Calculated properties

monoclinic HfO$_2$ in P2$_1$/c, silicon on the hafnium site neighboring an oxygen-site vacancy, charge +1, spin 1/2, on the O site with 3 Hf at a mean 2.08 Å, about C1 symmetry, nucleus: Hf with 6 O at 2.02 to 2.29 Å, 3.8 Å from the atom with the most spin / DD-PBE0 on HSE06 geometries (remark: hardly checked against measurements for such a metal; this charge is never the stable one; the orbital term is left out, and may be large; the isotropic part lacks core polarization) / Hf-177 isotropic HFCC: 239 MHz / dipolar ¹⁷⁷Hf hyperfine coupling constant T (A∥ = a$_{iso}$ + 2T): 11.0 MHz